ordered Hf0.25Zr0.5Ti0.25N [Pmmm, #47]; SevenNet-l3i5 (machine-learned potential); lowest optical phonon at the zone centre (negative if imaginary): 91.21 cm⁻¹
ordered Hg0.25Mg0.75O [P-4m2, #115]; r2SCAN; lowest optical phonon at the zone centre (negative if imaginary): -33.98 cm⁻¹